First-principles data

| compound | space group | functional | theoretical density [g/cc] | average distance from each atom to its closest neighbor [Å] | lattice parameter a [Å] | mean Tl-site bond distance (CN = 12) [Å] |
|---|---|---|---|---|---|---|
| Tl2DyCuCl6 | Fm-3m | GGA-PBEsol | 5.490 | 2.678 | 10.08 | 3.566 |